Computed values

When a two-dimensional structure of magnesium oxide (MgO) is calculated with DFT-PBE, the mean NN distance is 1.999 Å, the thickness between the outermost atoms is 0.000 Å, the lattice parameter along the a axis is 2.827 Å and the ⟨dNN⟩ (Mg site, 4-fold coordination) is 1.999 Å. We ran DFT (r2SCAN) on Mg3Al2N4 (magnesium aluminum nitride) in C2/c (+2.4% uniaxial strain along [100], other dimensions held) and found that its mean NN distance is 1.978 Å, its smallest first-neighbour distance of magnesium is 2.142 Å and its longest Mg bond length in the first coordination shell is 2.727 Å. When PbSnO2 in P4/nmm (+1.6% biaxial strain in the (001) plane, other dimensions held) is calculated with PBE+D3(BJ), the mean NN distance is 2.310 Å, the smallest first-neighbour distance of lead is 2.333 Å and the longest Pb bond length in the first coordination shell is 2.333 Å. We ran DFT-PBEsol on ZrMoN2 (zirconium molybdenum nitride) in P-3m1 (+1.5% biaxial strain in the (0001) plane, other dimensions held) and found that its mean NN distance is 2.225 Å, its smallest first-neighbour distance of nitrogen is 2.201 Å and its longest N bond length in the first coordination shell is 2.297 Å. We ran DFT-PBEsol on Al2PAs in P3m1 (on the lattice of Ga2PAs) and found that its mean NN distance is 2.385 Å and its ⟨dNN⟩ (Al site, 4-fold coordination) is 2.403 Å. When Re2S3Te in Imm2 (on the lattice of W2S3Te) is calculated with PBE+D3(BJ), the mean NN distance is 2.442 Å and the ⟨dNN⟩ (Re site, 6-fold coordination) is 2.499 Å. When beta-V2N in P-31m (+1% uniaxial strain along [11-20], other dimensions held) is calculated with DFT-PBEsol, the mean NN distance is 1.982 Å, the smallest first-neighbour distance of nitrogen is 1.981 Å and the longest N bond length in the first coordination shell is 1.989 Å. When a two-dimensional structure of Bi2SSeTe is calculated with DFT-PBE, the mean NN distance is 2.917 Å, the thickness between the outermost atoms is 7.179 Å, the lattice parameter along the a axis is 4.231 Å and the d_avg (Bi site to first-shell neighbours) is 2.974 Å. When Sc3LaB (scandium lanthanum boride) in Pm-3m (on the lattice of Sc3LaN) is calculated with DFT (LDA), the mean NN distance is 2.457 Å and the ⟨dNN⟩ (B site, 6-fold coordination) is 2.269 Å. We ran DFT-PBE on intermetallic AlCu in P63/mmc (on the lattice of SnCu) and found that its mean NN distance is 2.636 Å and its ⟨dNN⟩ (Al site, 6-fold coordination) is 2.737 Å. When a two-dimensional structure of PbSb2Se2Te2 is calculated with DFT (LDA), the mean NN distance is 2.918 Å, the thickness between the outermost atoms is 10.67 Å, the lattice parameter along the a axis is 4.164 Å and the ⟨dNN⟩ (Pb site, 6-fold coordination) is 3.126 Å. When BaCaF4 (barium calcium fluoride) in R-3m (on the lattice of SrCaF4) is calculated with DFT-PBE, the mean NN distance is 2.374 Å and the ⟨dNN⟩ (Ba site, 8-fold coordination) is 2.571 Å.